Simulation summary

crystal; theory; remark; result
the gas-phase protolysis HfH3F + H2 → HfH4 + HF; collision-limit rate theory on PW6B95-D3(BJ)//ωB97X-D3(BJ); "the same calculation in ωB97M-V missed its lab check on rates; no saddle was found, and the real rate may be far lower"; "log10 of an upper limit on the rate constant (cm³ molecule⁻¹ s⁻¹) at 100 °C in the high-pressure limit -42.9; log10 of an upper limit on the rate constant (cm³ molecule⁻¹ s⁻¹) at 200 °C in the high-pressure limit -35.7; log10 of an upper limit on the rate constant (cm³ molecule⁻¹ s⁻¹) at 300 °C in the high-pressure limit -31.0; log10 of an upper limit on the rate constant (cm³ molecule⁻¹ s⁻¹) at 400 °C in the high-pressure limit -27.7"
gas-phase ligand exchange MgCp2 + AlH3 → MgHCp + AlH2Cp; collision-limit rate theory on r2SCAN-D4//ωB97X-D3(BJ); "not checked against measurements; no saddle was found, and the real rate may be far lower"; "log10 of an upper limit on the rate constant (cm³ molecule⁻¹ s⁻¹) at 100 °C in the high-pressure limit -15.6; log10 of an upper limit on the rate constant (cm³ molecule⁻¹ s⁻¹) at 200 °C in the high-pressure limit -13.8; log10 of an upper limit on the rate constant (cm³ molecule⁻¹ s⁻¹) at 300 °C in the high-pressure limit -12.7; log10 of an upper limit on the rate constant (cm³ molecule⁻¹ s⁻¹) at 400 °C in the high-pressure limit -11.8"
the gas-phase ligand exchange BH(CH3)2 + AlH3 → BH2CH3 + AlH2(CH3); collision-limit rate theory on ωB97M-V//ωB97X-D3(BJ); "not checked against measurements; no saddle was found, and the real rate may be far lower; the pair may be trapped as a complex"; "log10 of an upper limit on the rate constant (cm³ molecule⁻¹ s⁻¹) at 100 °C in the high-pressure limit -9.8; log10 of an upper limit on the rate constant (cm³ molecule⁻¹ s⁻¹) at 200 °C in the high-pressure limit -9.6; log10 of an upper limit on the rate constant (cm³ molecule⁻¹ s⁻¹) at 300 °C in the high-pressure limit -9.4; log10 of an upper limit on the rate constant (cm³ molecule⁻¹ s⁻¹) at 400 °C in the high-pressure limit -9.3"
protolytic cleavage of a ligand from InCl3 by (CH3)2NNH2 yielding In(CH3N(CH3)NH)Cl2 and HCl in the gas phase; collision-limit rate theory on PW6B95-D3(BJ)//ωB97X-D3(BJ); "the same calculation in ωB97M-V missed its lab check on rates; no saddle was found, and the real rate may be far lower; the pair may be trapped as a complex"; "log10 of an upper limit on the rate constant (cm³ molecule⁻¹ s⁻¹) at 100 °C in the high-pressure limit -21.4; log10 of an upper limit on the rate constant (cm³ molecule⁻¹ s⁻¹) at 200 °C in the high-pressure limit -19.0; log10 of an upper limit on the rate constant (cm³ molecule⁻¹ s⁻¹) at 300 °C in the high-pressure limit -17.5; log10 of an upper limit on the rate constant (cm³ molecule⁻¹ s⁻¹) at 400 °C in the high-pressure limit -16.4"
homogeneous gas-phase protolytic reaction between Sc(NH2)2Br and NH3 producing Sc(NH2)3 and HBr; collision-limit rate theory on r2SCAN-D4//ωB97X-D3(BJ); "the same calculation in ωB97M-V missed its lab check on rates; no saddle was found, and the real rate may be far lower; the pair may be trapped as a complex"; "log10 of an upper limit on the rate constant (cm³ molecule⁻¹ s⁻¹) at 100 °C in the high-pressure limit -27.8; log10 of an upper limit on the rate constant (cm³ molecule⁻¹ s⁻¹) at 200 °C in the high-pressure limit -23.9; log10 of an upper limit on the rate constant (cm³ molecule⁻¹ s⁻¹) at 300 °C in the high-pressure limit -21.3; log10 of an upper limit on the rate constant (cm³ molecule⁻¹ s⁻¹) at 400 °C in the high-pressure limit -19.5"
the gas-phase ligand exchange BH(CH3)2 + BH3 → BH2CH3 + BH2CH3; collision-limit rate theory on PBE0-D3(BJ)//ωB97X-D3(BJ); "not checked against measurements; no saddle was found, and the real rate may be far lower; the pair may be trapped as a complex"; "log10 of an upper limit on the rate constant (cm³ molecule⁻¹ s⁻¹) at 100 °C in the high-pressure limit -9.2; log10 of an upper limit on the rate constant (cm³ molecule⁻¹ s⁻¹) at 200 °C in the high-pressure limit -9.2; log10 of an upper limit on the rate constant (cm³ molecule⁻¹ s⁻¹) at 300 °C in the high-pressure limit -9.1; log10 of an upper limit on the rate constant (cm³ molecule⁻¹ s⁻¹) at 400 °C in the high-pressure limit -9.1"
formation of CpNiH and GeH3CH2CHCH2 from CpNi(allyl) and GeH4 by gas-phase ligand exchange; collision-limit rate theory on PW6B95-D3(BJ)//ωB97X-D3(BJ); "not checked against measurements; no saddle was found, and the real rate may be far lower; needs a change of spin, so may be far slower; a second search found a slower path, over a saddle"; "log10 of the upper-bound rate coefficient in cm³/(molecule·s) at the high-pressure limit (HPL) for the singlet route at 100 °C -21.2; log10 of the upper-bound rate coefficient in cm³/(molecule·s) at the high-pressure limit (HPL) for the singlet route at 200 °C -17.9; log10 of the upper-bound rate coefficient in cm³/(molecule·s) at the high-pressure limit (HPL) for the singlet route at 300 °C -15.7; log10 of the upper-bound rate coefficient in cm³/(molecule·s) at the high-pressure limit (HPL) for the singlet route at 400 °C -14.2"
gas-phase abstraction SiH(N(CH3)2)3 + Br → SiH(N(CH2)(CH3))(N(CH3)2)2 + HBr; collision-limit rate theory on ωB97M-V//ωB97X-D3(BJ); no saddle was found, and the real rate may be far lower; "log10 of an upper limit on the rate constant (cm³ molecule⁻¹ s⁻¹) at 100 °C in the high-pressure limit -10.5; log10 of an upper limit on the rate constant (cm³ molecule⁻¹ s⁻¹) at 200 °C in the high-pressure limit -9.9; log10 of an upper limit on the rate constant (cm³ molecule⁻¹ s⁻¹) at 300 °C in the high-pressure limit -9.7; log10 of an upper limit on the rate constant (cm³ molecule⁻¹ s⁻¹) at 400 °C in the high-pressure limit -9.5"